Simulation summary

NaCl-type neptunium monophosphide by DFT-r2SCAN => density ρ 9.32 g/cm^3, energy relative to competing phases -393 meV per atom, E_coh per atom 5.37 eV/atom, density of states at the Fermi energy 0.35 per eV per atom
yttrium oxyfluoride (space group Fddd, no. 70) by DFT-PBEsol => density ρ 5.27 g/cm^3; vs experiment: YOF (rhombohedral, R-3m): density 5.23 g/cm³ (powder, X-ray density, X-ray diffraction)
ilmenite sodium niobate by r2SCAN+rVV10 => density ρ 4.32 g/cm^3, energy relative to competing phases 9 meV per atom, E_coh per atom 6.06 eV/atom; vs experiment: NaNbO3 (orthorhombic, Pbcm): density 4.55 g/cm³
cubic Laves phase SrRh2 by DFT-r2SCAN => density ρ 8.56 g/cm^3, energy relative to competing phases -57 meV per atom, E_coh per atom 4.49 eV/atom, density of states at the Fermi energy 0.81 per eV per atom; vs experiment: density 8.605 g/cm³ (Cu2Mg type (C15))
BaAg2Cl4 (space group I422, no. 97) by DFT-r2SCAN => density ρ 4.35 g/cm^3, E_coh per atom 3.43 eV/atom
Ra2Sc2O5 (space group Ima2, no. 46) by DFT-r2SCAN => density ρ 6.76 g/cm^3, energy relative to competing phases 42 meV per atom, E_coh per atom 6.08 eV/atom
ThCoC2 (space group Amm2, no. 38) by DFT-r2SCAN => density ρ 9.96 g/cm^3, energy relative to competing phases -35 meV per atom, E_coh per atom 6.80 eV/atom, density of states at the Fermi energy 0.48 per eV per atom
CaY2Pd3 (space group P-1, no. 2) by DFT-r2SCAN => density ρ 6.36 g/cm^3, E_coh per atom 4.56 eV/atom, density of states at the Fermi energy 0.451 per eV per atom